| formula | system | method | remark | result |
|---|---|---|---|---|
| F in-diffusion at Al-terminated NiAl(100) | 10.6 at./nm² of adsorbed F (7 per simulation cell), surface-to-subsurface migration of the weakest-bound atom between its most stable sites, final depth up to 2.15 Å, others as surface spectators | RPBE + harmonic transition-state theory on rescaled rev-vdW-DF2 geometries and vibrations | not checked against measurements; metastable, as a structure with a displaced host atom lies lower; a lower minimum on the outer side makes the barrier from there higher; rough, as the saddle is mainly a motion of other atoms; the saddle leads to a state with a displaced host atom | log10 of the rate constant in s⁻¹ (200 °C) -10.4; log10 of the rate constant in s⁻¹ (300 °C) -6.5; log10 of the rate constant in s⁻¹ (400 °C) -3.8 |
| B penetration into γ-TiAl through its Al-terminated (110) surface | indices of the four-atom cell, 1.5 B atoms/nm², from its most stable site up to 2.15 Å deep to that 2.15 to 5 Å deep | r2SCAN+rVV10 + harmonic transition-state theory on rescaled rev-vdW-DF2 geometries and vibrations | not checked against measurements; the slab may have a lower magnetic state; a whole plane shifted sideways, so it may depend on the slab's size | log10 of the rate constant in s⁻¹ (200 °C) -12.0; log10 of the rate constant in s⁻¹ (300 °C) -7.6; log10 of the rate constant in s⁻¹ (400 °C) -4.5 |
| migration of the P atom deeper into tetragonal WSi2 at its Si-terminated (112) surface | 1.2 P/nm², most stable surface site → most stable subsurface site within the top 2.15 Å | rev-vdW-DF2 + harmonic transition-state theory | not checked against measurements; rough, as the saddle is mainly a motion of other atoms; the saddle leads to a state with a displaced host atom | log10 of the rate constant in s⁻¹ (200 °C) -35.6; log10 of the rate constant in s⁻¹ (300 °C) -27.2; log10 of the rate constant in s⁻¹ (400 °C) -21.3 |
| ZrSiO4 in the amorphous state | reaction Si-O + NH3 → Si-NH2 + H-O of one molecule with one Si-O bond, one reaction site chosen for a low transition state: 1.67 Å bond, attacked Si 4-fold coordinated by O, leaving O linked to 1 Si and 2 Zr, making angles of 98° and 105° with the bond | transition-state theory on r2SCAN+rVV10 | not checked against measurements; a learned potential made the glass; other bonds change too; the search is unsure in glasses with a metal; includes the molecule's move from another atom, where it may react more easily; a higher saddle may lie on the way; no tunnelling or back reaction | log10 of the rate constant in s⁻¹ (once the molecule is beside the bond, 400 °C) 5.3; log10 of the rate constant in s⁻¹ (once the molecule is beside the bond, 900 °C) 8.7 |
| WO3 in the amorphous state | reaction W-O + H2 → W-H + H-O of one molecule with one W-O bond, W–O bond length 1.69 Å (typical site), attacked W coordination 5 O, leaving O coordination 1 W | transition-state theory on r2SCAN+rVV10 | not checked against measurements; a learned potential made the glass; its cells are open ones, with large voids; may be several orders of magnitude too high; the search is unsure in glasses with a metal; reducing the cations instead may be far more favourable; the attacked bond doesn't fully break; no tunnelling or back reaction | log10 of the rate constant in s⁻¹ (once the molecule is beside the bond, 25 °C) -19.8; log10 of the rate per bond in s⁻¹ (in equilibrium with the gas at 1 bar, 25 °C) -23.6 |
| Al3O3N in the amorphous state | reaction Al-N + NH3 → Al-NH2 + H-N of one molecule with one Al-N bond, at one 1.88 Å bond picked for a low transition state and for a low product, with the attacked Al bonded to 4 O and 1 N, and the leaving N to 4 Al at angles of 89°, 109° and 110° to the bond | transition-state theory on r2SCAN+rVV10 | not checked against measurements; a learned potential made the glass; other bonds change too; may be several orders of magnitude too high; the search is unsure in glasses with a metal; includes the molecule's move from another atom, where it may react more easily; the attacked bond doesn't fully break; no tunnelling or back reaction | log10 of the rate constant in s⁻¹ (once the molecule is beside the bond, 25 °C) 0.5 |
| In2O3 in the amorphous state | reaction In-O + NH3 → In-NH2 + H-O of one molecule with one In-O bond, one scissile bond of 2.1 Å picked for a low-energy TS, attacked In centre bearing 5 O, departing O bearing 4 In at 109°, 122° and 123° to the scissile bond | transition-state theory on r2SCAN+rVV10 | not checked against measurements; a learned potential made the glass; other bonds change too; may be several orders of magnitude too high; the search is unsure in glasses with a metal; includes the molecule's move from another atom, where it may react more easily; leaves out any barrier to the bond's final parting; no tunnelling or back reaction | log10 of the rate constant in s⁻¹ (once the molecule is beside the bond, 25 °C) 11.9 |
| in-diffusion of H at ferromagnetic Co(0001) | depth window 0–2.15 Å → 2.15–4.3 Å for the most weakly bound of 10.5 H nm⁻² (5/cell), between the most stable sites of each window, other adatoms on the surface, no tunneling | BEEF-vdW + harmonic transition-state theory on rescaled rev-vdW-DF2 geometries and vibrations | not checked against measurements | log10 of the rate constant in s⁻¹ (200 °C) 6.5; log10 of the rate constant in s⁻¹ (300 °C) 7.6; log10 of the rate constant in s⁻¹ (400 °C) 8.5 |